DFT results

the gas-phase dissociative ionization e⁻ + InCl2(NHtBu) → InCl(NHtBu)⁺ + Cl + 2 e⁻ by ωB97M-V//ωB97X-D3(BJ) (remark: not checked against measurements) -> minimum energy thermochemically required for the reaction at 0 K 10.83 eV
electron-impact ion-pair formation from gas-phase Ru(OAc) giving Ru⁺ + OAc⁻ by CCSD(T)//ωB97X-D3(BJ) (remark: not checked against measurements; an atom's spin-orbit lowering may be too small) -> minimum energy thermochemically required for the reaction at 0 K 7.66 eV
gas-phase dissociative ionization e⁻ + HfCp2Me → HfCp2⁺ + CH3 + 2 e⁻ by ωB97M-V//ωB97X-D3(BJ) (remark: not checked against measurements) -> minimum energy thermochemically required for the reaction at 0 K 8.53 eV
the gas-phase dissociative electron attachment e⁻ + YCl3(NH3) → YCl2(NH3)⁻ + Cl by CCSD(T)//ωB97X-D3(BJ) (remark: not checked against measurements) -> minimum energy thermochemically required for the reaction at 0 K 4.59 eV
ion-pair production in the gas phase (e + CHFBrI → CFBrI⁺ + H⁻ + e) by CCSD(T)//ωB97X-D3(BJ) (remark: not checked against measurements) -> minimum energy thermochemically required for the reaction at 0 K 11.15 eV
gas-phase DEA reaction e⁻ + CdI → Cd + I⁻ by PBE0-D3(BJ)//ωB97X-D3(BJ) (remark: not checked against measurements) -> minimum energy thermochemically required for the reaction at 0 K -1.83 eV
gas-phase dissociative ionization e⁻ + MoCpH(CO)3 → MoCpH(CO)2⁺ + CO + 2 e⁻ by ωB97M-V//ωB97X-D3(BJ) (remark: not checked against measurements; far from the other functionals) -> minimum energy thermochemically required for the reaction at 0 K 9.10 eV
gas-phase dissociative ionization e⁻ + Al(SiMe3)Cl2 → Al(SiMe3)Cl⁺ (rearranged) + Cl + 2 e⁻ by PBE0-D3(BJ)//ωB97X-D3(BJ) (remark: not checked against measurements) -> minimum energy thermochemically required for the reaction at 0 K 10.98 eV